Formula & Case & Functional & Remark & Energy relative to the polar Pca21 phase [meV per formula unit] \\
\hline
tetragonal (P42/nmc) ZrO2 with S on 1.56% of the anion sites & stress-free, Zr32O63S cell & r²SCAN & the same calculation in r2SCAN+rVV10 missed its lab check; the tetragonal cell has distorted in this method & 39.3 \\
HfO2 in the tetragonal P42/nmc structure with S substituted on 1.56% of the anion sites & fully relaxed Hf32O63S supercell & HSE06 on r2SCAN+rVV10 geometries & the same calculation in r2SCAN+rVV10 missed its lab check; the tetragonal cell is distorted, and is tetragonal only on average & 66.1 \\
antipolar orthorhombic (Pbca) ZrO2 with Ba on 3.12% of the cation sites and Mo on 3.12% of the cation sites & stress-free, one quasi-random Zr30BaMoO64 cell & DFT-LDA & not checked against measurements & -18.8 \\
P21/c ZrO2 with 12.5% of the cations replaced by Eu, charge-balanced by O vacancies at 3.12% site concentration & unstressed, disorder represented by a single Zr28Eu4O62 quasirandom cell & r²SCAN & not checked against measurements; a more distorted form of the stress-free polar phase is lower & -35.9 \\